Simulation summary

formula, symmetry, case, theory, remark, result
extra zinc atom in compacted amorphous SiO2, -, "defect charge 0, ensemble average over cells", r²SCAN, the glass is a bond-switching model, Bader charge of Zn in the initial-state minimum before the hop 0.47 e; total magnetization at the starting point of the migration path 0 Bohr magnetons; closest-atom distance from Zn at the starting site for migration 2.47 Å; glass strain energy at the initial minimum of the migration path 2.78 eV
InGaZnO4, P2/m, "Zn on Ga's site next to a vacancy of O, Ga and Zn ordered in rows, charge -1, on the O site with 2 Ga at 1.88 to 2.15 Å and 2 Zn at 1.97 Å, atom: Zn with 4 O at 2.04 to 2.21 Å, part of the defect", r²SCAN ΔSCF, "such values missed their lab check, which had only other elements", "Zn 2p BE shift vs. pristine crystal -0.47 eV; Zn 2p BE shift due to initial-state effects, relative to the perfect lattice 0.13 eV; final-state relaxation contribution to the Zn 2p BE shift from the perfect-lattice value -0.60 eV"
NH2/NH-terminated β-Si3N4(0001) with 6.0 NH2 nm⁻² and 6.0 NH nm⁻², -, "surface N atom (bonded to 2 H and Si, and to Hf of the adsorbate; donating an H bond to N; 0.2 Å above the adsorbate-free surface's top heavy atom) beside the adsorbed product of the step N-Hf(NEtMe)3* + N2H4 → N-Hf(NEtMe)2(NHNH2)* + HNEtMe (earlier: Hf(NEtMe)4 binds at N-H and loses NEtMe as HNEtMe), at a coverage of 0.67/nm²", r²SCAN on r²SCAN+rVV10 geometries, the product may have lower forms, ground-state Bader charge of N -1.68 e; q_Bader(N) with the core hole (hole charge included) -1.46 e
"methylated amorphous SiO2 (a model of SiOCH), with 2.8 Si-CH3 and 1.4 OH per nm²", -, "(ethylcyclopentadienyl)(pyrrolyl)ruthenium adsorbed, 1.45 nm² cell, gas at 10 Pa", transition-state theory on rev-vdW-DF2//r²SCAN+rVV10, not checked against measurements; one patch of a glass that a learned potential made; the slab may have a lower form, "log10 θeq of the intact molecule at 250 °C, neglecting reactions -5.4"
adlayer of atomic Si on Si-terminated C49-TiSi2(021) (axes a < c < b), -, simulation cell of 1.36 nm² in the surface plane, r²SCAN+rVV10//rev-vdW-DF2, not checked against measurements, "mean formation energy per adsorbate at 0.7 per nm², against SiH4(g) and H2(g) -0.20 eV; mean formation energy per adsorbate at 3.7 per nm², against SiH4(g) and H2(g) -0.48 eV; mean formation energy per adsorbate at 13.3 per nm², against SiH4(g) and H2(g) -0.13 eV; mean formation energy per adsorbate at 15.5 per nm², against SiH4(g) and H2(g) -0.08 eV"
otherwise hydrogen-terminated Si(110) surface, -, "reaction B(CH3)3(g) → B(CH3)2* + CH3* (dissociative adsorption) at two bonded surface atoms (bare Si and bare Si), 1.25 nm² slab cell", r²SCAN+rVV10, -, d(B–Si) at the TS (bond formed) 2.22 Å; d(C–Si) at the TS (bond formed) 2.29 Å; TS bond length of the B–C bond that is cleaved 1.71 Å; lower limit of the transition-state imaginary frequency 97 cm⁻¹
monoclinic hafnium(IV) oxide, -, "interstitial Fe, charge +2, spin 2, about Ci symmetry, nucleus: O with 1 Fe at 1.98 Å and 3 Hf at 2.11 to 2.21 Å, 1.98 Å from the atom with the most spin, mean of 2 alike", HSE06, -, isotropic ¹⁷O HFCC -9.72 MHz; ¹⁷O axial hyperfine parameter b with A∥ = a + 2b -2.29 MHz; e²qQ/h for ¹⁷O -1.47 MHz; EFG asymmetry parameter η 0.56; local spin population from Voronoi analysis 0.078 electrons; atomic s spin population ρs (PAW sphere) 0.005 electrons
aqueous-phase reaction between H2O and Ti(OH)3(NHTi(OH)3) producing Ti(OH)3(NH2) and Ti(OH)4, -, "un-ionized molecules at 1 M in pure water, without explicit solvation", PBE0-D3(BJ)/SMD//B3LYP-D4, checked against only a few measurements, G(products) − G(reactants) at 25 °C -71.9 kJ mol⁻¹
the gas-phase ion-pair formation e⁻ + CH2CN → CHCN⁺ + H⁻ + e⁻, -, parent molecule: cyanomethyl radical, CCSD(T)//ωB97X-D3(BJ), not checked against measurements, reaction threshold energy from thermochemistry at 0 K 14.29 eV
atomic nitrogen incorporated interstitially just below the (100)-oriented Rh surface, -, "N: 1.7 at./nm², strongest-binding site ≤ 2.15 Å deep", rev-vdW-DF2, -, maximum displacement of the host atoms 0.51 Å; host strain energy E_strain 1.42 eV
GaN, P63mc, "Y on Ga's site at the I1 stacking fault on (0001), charge 0", HSE06 on r²SCAN geometries, not checked against measurements, "segregation energy at the site closest to the fault plane (negative = bound) -0.001 eV; E_seg at the most stable site near the fault, negative for binding 0.004 eV"
first intermediate in the aqueous cleavage of the Si-O bond of SiF2-O in the ring SiF2O(SiH2O)2 (a cluster model of strained SiO2) by water, -, "3 further explicit waters, in pure water, associative path; at this point: adduct", B3LYP-D4/C-PCM, -, r(Si–O_leaving) 1.659 Å
clean anatase TiO2(101) surface, -, "ordered monolayer of the amine C18H39N (R-NH2 → RNH2*, R = octadecyl), molecular coverage 3.45 nm⁻², 2 per periodic cell", r²SCAN+rVV10 on rev-vdW-DF2 geometries, this kind of calculation missed its lab check; such changes were mostly too negative, "work function change upon coating (vacuum level shift, no band bending) -2.21 eV"
an adlayer of atomic Br on Mo(110), -, 1.12 nm² cell, optB88-vdW//rev-vdW-DF2, -, "average formation energy per adsorbate at a coverage of 8.0 nm⁻², relative to gas-phase Br2 -2.49 eV; average formation energy per adsorbate at a coverage of 8.9 nm⁻², relative to gas-phase Br2 -2.33 eV; average formation energy per adsorbate at a coverage of 10.7 nm⁻², relative to gas-phase Br2 -2.01 eV"
nitrided SiO2 on the (0001) and (000-1) faces of 4H-SiC, -, O atom (bonded to 3 Si at 1.82 to 1.86 Å; 4.2 Å from the defect's centre; 1.0 Å into the amorphous SiO2 from the interface at the Si face (0001) of 4H-SiC) at an O vacancy (charge +2; 3.0 Å into the amorphous SiO2 from the interface at the Si face (0001) of 4H-SiC) in a stack, PBEsol ΔSCF on HSE06 geometries, atoms' shifts narrowly missed their lab check; one small model of the interface, screening contribution to the O 1s binding-energy shift with respect to the average inside the a-SiO2 without the defect -1.22 eV
an isolated pair of neutral C and F atoms, -, "lowest electronic state found, relative to the separate atoms", scalar-relativistic MP2, not checked against measurements, interaction energy at a separation of 0.05 Å 11172.2 eV; interaction energy at a separation of 0.07 Å 7154.4 eV; interaction energy at a separation of 0.1 Å 4288.9 eV; interaction energy at a separation of 0.125 Å 3018.9 eV; interaction energy at a separation of 0.15 Å 2215.1 eV; interaction energy at a separation of 0.2 Å 1302.2 eV
4H-carborundum, -, "Ca atom occupying a Si lattice site, at a cubic (k) Si lattice site, total spin moment 1 μB in the -1 charge state and 0 μB in the -2 charge state", HSE06, -, E(-/2-) - E_VBM 1.55 eV; E_CBM - E(-/2-) 1.59 eV
gas-phase reaction Al(CH3CH(CH3)O)(N(CH3)2)2 → Al(CH3CH(CH3)O)(N(CH3)2) + N(CH3)2, -, -, a collision-limit estimate on CCSD(T)//PBE0-D3(BJ) with Lindemann falloff, not checked against measurements, decadic logarithm of the maximum rate coefficient in s⁻¹ at 300 °C in 100 Pa of N2 -14.9
bixbyite diindium trioxide, -, "Ga atom occupying an In lattice site, 6-fold O-coordinated In site, mean distance 2.18 Å, total magnetic moment 1 μB for q = +1 and 0 μB for q = 0", DD-r²SCAN, such values missed their lab check, vertical photoluminescence energy for electron capture at charge +1 1.39 eV
gas-phase reaction between NbF5 and atomic H yielding NbF4 and HF by abstraction, -, -, ωB97X-D3(BJ), -, charge on Nb in the first product from Hirshfeld population analysis 1.03 e; length of the newly formed H–F bond in the second product 0.93 Å; Mayer bond order (MBO) of the newly formed H–F bond in the second product 0.97
bare Ru(0001) slab, -, "reaction Ru(tmm)(CO)3 → Ru(tmm)(CO)2* + CO* (Ru(tmm)(CO)3 = tricarbonyl(trimethylenemethane)ruthenium) at a full inhibitor layer of butanethiol (bound by BuSH → C4H9S* + ½ H2; 5.7 per nm²), 1.57 nm² supercell, gas pressure 10 Pa", transition-state theory on r²SCAN+rVV10, "not checked against measurements; from a constrained structure, not a true saddle; the final products' energy is unknown; the inhibitors move aside, over an unknown barrier; the top may be a constrained point on the way into the layer; with estimated vibrations", "log10 of the net turnover frequency in s⁻¹ at 150 °C, neglecting competing reactions -46.6; log10 of the net turnover frequency in s⁻¹ at 250 °C, neglecting competing reactions -38.0; log10 of the net turnover frequency in s⁻¹ at 350 °C, neglecting competing reactions -32.0"
the aqueous equilibrium [Co(H2O)6]³⁺ + C3H2O4²⁻ ⇌ [Co(C3H2O4)(H2O)4]⁺ + 2 H2O, -, "ligand, in any protonation state: malonate", LC-ωPBE-D3(BJ)/SMD//B3LYP-D4 with no outer waters, the same calculation in ωB97M-V/SMD missed its lab check; the method's mean absolute error on like measurements is 8.8 log units, log10 of the stability constant at 25 °C 31.5
a-Ga2O3, -, "O atom (bonded to 3 Ga; 2.56 Å from the defect) at an O vacancy holding two H (charge 0; as two H on metals; the missing O was bonded to 3 Ga; nearest metals Ga at 1.7 Å, Ga at 1.9 Å, Ga at 2.1 Å, Ga at 2.9 Å and Ga at 3.2 Å)", HSE06 on r²SCAN geometries, such values missed their lab check; a learned potential made the glass, ¹⁷O QCC (C_Q) 6.93 MHz
GaN (P63mc) with Be on 1.39% of the Ga sites (6.1×10²⁰ cm⁻³), -, "periodic array of neutral dopants, at the undoped r2SCAN lattice, no spin-orbit coupling", LAK on r²SCAN geometries, not checked against measurements, number of mobile holes per impurity atom 1